{"compound": "Mo at the Σ5 (210)[001] symmetric tilt grain boundary in bcc W", "system": "substituting on the most open W site, one solute atom per 0.90 nm²", "method": "r2SCAN", "remark": "this method missed its lab check", "E_seg relative to a substitutional site in bulk W (negative if bound) [eV]": -0.11}